DFT results

[r²SCAN + SOC] ZnPt₃O₆ in Cmmm, No. 65 (remark: The undoped crystal's own electrons and holes change the coefficient by 10 μV/K or more up to 10¹⁹ per cm³ at 600 K and up to 10²⁰ at 900 K, and the second set's often at heavier doping and lower temperature too. Those values hang on the gap, and on giving electrons and holes the same relaxation time. r2SCAN usually makes a gap too narrow. HSE06 gives these bands a gap of 1.12 eV): undoped Seebeck coefficient (a, 300 K) = -934 μV/K, undoped Seebeck coefficient (a, 600 K) = -582 μV/K, undoped Seebeck coefficient (a, 900 K) = -462 μV/K, undoped Seebeck coefficient (b, 300 K) = -933 μV/K, undoped Seebeck coefficient (b, 600 K) = -580 μV/K, undoped Seebeck coefficient (b, 900 K) = -456 μV/K
[DFT (r2SCAN)] HoAuSn in F-43m: elastic constant (C11) = 149 GPa, elastic constant (C12) = 65.1 GPa, elastic constant (C44) = 53.2 GPa